Simulation summary

SnNi2Sb (space group Pmmn)
functional: SevenNet-0 (machine-learned potential)
B_0: 116 GPa

V2Sc2AsP3O16 (space group Cm)
functional: PET-OMat-S (machine-learned potential)
B_0: 91 GPa

Mg4IrRhGe2 (space group P-6m2)
functional: PET-OMat-S (machine-learned potential)
B_0: 93 GPa

Ca9Te2SeC9 (space group P-62m)
functional: MACE-MPA-0 (machine-learned potential)
B_0: 65 GPa